DFT results

| Formula | Symmetry | Case | Method | Remark | Result |
|---|---|---|---|---|---|
| regular tin–aluminum bond near the interface of amorphous Al2O3 on SnO(001) | - | 0.7 Å into SnO from interface 1, local environment 1 Al + 4 O | HSE06+D3(BJ) | one site in one model | net spin magnetic moment in charge state 0 0.00 μB; shortest distance across the site, Sn-Al (charge state 0) 2.66 Å |
| wurtzite GaN | P63mc | Ca on Ga's site next to Cd on Ga's site, net spin 0 μB at charge 0 and 1 μB at charge -1 | HSE06 | the spin is unsure; may be a broken-symmetry spin state; from an extrapolated curve; such values missed their lab check | lattice relaxation energy in charge state 0, starting from the relaxed structure of charge state -1 0.50 eV; Huang–Rhys factor on the q = 0 potential energy surface, starting from the q = -1 structure 14 |